Simulation summary

ωB97M-V//r2SCAN+rVV10 gives the reaction O-GaMe2* + O → O-GaMe(CH2)* + OH (hydrogen abstraction by a radical; following O-H* + GaMe3 → O-GaMe2* + CH4; the grafted Ga is bonded to one O and one OH of the surface) on hydroxylated β-Ga2O3(010), with 5.8 terminal OH and 5.8 bridging OH per nm² (1.37 nm² cell) (remark: not checked against measurements; its electronic state is in doubt) an E_rxn with the gaseous product still adsorbed, relative to the separated reactants of -0.55 eV and a desorption energy of the volatile product of 0.43 eV.
optB88-vdW//rev-vdW-DF2 gives Mo(NH)F3* → MoF3* + NH* on the Mo/N-terminated β-Mo2N(001) surface (remark: this method puts whole depositions too far uphill) an energy of reaction with all species adsorbed separately of 0.62 eV.
RPBE//rev-vdW-DF2 gives the reaction Ru(cod)(CO)3* + O* → Ru(cod)(CO)2* + CO2* on Ru(0001) (cod: 1,5-cyclooctadiene) (remark: this method puts whole depositions too far uphill; a ligand is bound by another atom than usual) an energy of reaction with all species adsorbed separately of 0.70 eV.
RPBE//rev-vdW-DF2 gives the reaction HCOOH* + O* → HCOO* + OH* on Mo(110) precovered with 6.2 O per nm² (1.12 nm² cell) (remark: not checked against measurements; the layer rearranges into a higher form than its reference, and a lower one may exist) an energy of reaction with all species adsorbed separately of -0.50 eV.
rev-vdW-DF2//r2SCAN+rVV10 gives the etch step *OH + *OH → *O + H2O(g) (H2O forming from OH and a neighbouring OH; once the site has reacted with 2 HCl) on clean amorphous HfO2 surface (surface unit cell of 1.19 nm²) (remark: not checked against measurements; one patch of a glass that a learned potential made; the initial surface may have a lower form) an energy of reaction with the products at infinite separation of 1.93 eV and a ΔE_rxn before desorption of the products of 0.77 eV.
r2SCAN+rVV10//rev-vdW-DF2 gives the conversion of adsorbed Al(CH3)2 and adsorbed RhF6 into adsorbed Al(CH3)2F and adsorbed RhF5 on Al/Rh-terminated RhAl(110) (remark: this method puts whole depositions too far uphill) an energy of reaction with all species adsorbed separately of -4.37 eV.
HSE06-D3(BJ)//r2SCAN+rVV10 gives the reaction BuSH → SBu* + H* (by S-H scission, opening one of the surface's Si-Si bonds; BuSH = butanethiol) on Si(100) (2×1) reconstructed surface with every dimer atom capped by one Cl (1.18 nm² surface unit cell) (remark: not checked against measurements) a reaction energy to the adsorbed products, relative to the separated reactants of -0.05 eV.
r2SCAN+rVV10//rev-vdW-DF2 gives Ta(CH3O)2* → Ta(CH3O)* + CH3O* on Al-terminated Al3Ta(110) (remark: this method puts whole depositions too far uphill) an energy of reaction with all species adsorbed separately of 0.24 eV.
r2SCAN on r2SCAN+rVV10 geometries predicts that the reaction Si-CH3 + HF → Si-F + CH4 of one molecule with one Si-CH3 bond in amorphous organosilicate dielectric (SiCOH) averaging 0.33 methyl groups per silicon atom (simulated as Si30C10O55H30) (one bond chosen for a low TS, 1.83 Å long, coordination 3 O + 1 C at the attacked Si and 3 H + 1 Si at the leaving C, angles to the bond at that C 109°, 111°, 113°) (remark: the same calculation in r2SCAN+rVV10 missed its lab check on reaction energies; the glass is a bond-switching model) has a final-state energy relative to the free reactant molecule and pristine glass (by-product in the gas phase, negative if exoergic) of -1.61 eV.
optB88-vdW//rev-vdW-DF2 predicts that *Al(CH3CH(CH2)CH3)3Cl → *Al(CH3CH(CH2)CH3)2Cl + *CH3CH(CH2)CH3 on Al3Sc(111) (Al/Sc termination) (remark: this method puts whole depositions too far uphill) has an energy of reaction with all species adsorbed separately of -0.60 eV.
rev-vdW-DF2//r2SCAN+rVV10 predicts that the reaction CoCp(CO)2 → Co(C5H5)(CO)* + CO* (dissociative adsorption) on Ir(111) clean surface (surface cell area 1.02 nm²) (remark: not checked against measurements; its electronic state is in doubt; other bonds change too) has a ΔE_rxn from the separated reactants to the product of -3.65 eV.
rev-vdW-DF2//r2SCAN+rVV10 predicts that the reaction O-H* + RuCpEt(CO)2 → O-RuEt(CO)2* + CpH (RuCpEt(CO)2 = dicarbonyl(cyclopentadienyl)(ethyl)ruthenium) on hydroxylated m-ZrO2(-111) with 4.5 bridging OH/nm² (1.33 nm² surface unit cell) (remark: not checked against measurements) has a reaction energy to the adsorbed products, relative to the separated reactants of 0.41 eV, an energy of the separated products relative to the separated reactants of 1.20 eV, an overall energy change from isolated reactants to isolated products (with annealing of the surface) of 0.64 eV and a ΔE_des (gaseous product) of 0.80 eV.
r2SCAN+rVV10//rev-vdW-DF2 gives decomposition of adsorbed W(CH3)2(CH) to adsorbed W(CH3)2 and adsorbed CH on the W(110) surface (remark: this method puts whole depositions too far uphill) an energy of reaction with all species adsorbed separately of -0.61 eV.
rev-vdW-DF2 predicts that the reaction CH2CHCHC* → CHCHCHC* + H* on Si-terminated hexagonal MoSi2(10-11) (remark: not checked against measurements) has an energy of reaction with all species adsorbed separately of -0.25 eV.
rev-vdW-DF2 predicts that the dissociation of adsorbed CH3CH(CH3)NCH2 into adsorbed CH3CH(CH3)NCH and H on Ni(111) (remark: not checked against measurements) has an energy of reaction with all species adsorbed separately of -0.47 eV.
HSE06-D3(BJ)//r2SCAN+rVV10 gives the reaction PH2* → PH* + H* (decomposition of an adsorbed fragment; the group's H moves to a surface Si atom that is two bonds from its site, and its P atom bonds to a surface Si atom that is bonded to its site) at the two atoms of one dimer (Si-PH2 and Si-H) on otherwise clean Si(001)-2×1 with one P atom occupying the closest equivalent top site that is not bonded to the site (surface cell area 2.36 nm²) (remark: not checked against measurements; a bare dimer is flat rather than buckled in some state) a ΔE to the best-site product found of -0.54 eV.